Simulation summary

r²SCAN gives cubic Sc6Au2ON [Fm-3m] an absorption of a small sphere in water (400 to 700 nm) of 21 μm²/μm³ and an absorption of a small sphere in water (700 to 1350 nm) of 6.4 μm²/μm³. r2SCAN+rVV10 predicts that rhombohedral Cs4SrH6 [R-3c] has a hole mass (in the ab plane) of 2.5 m_e and a hole mass (along c) of 1.1 m_e.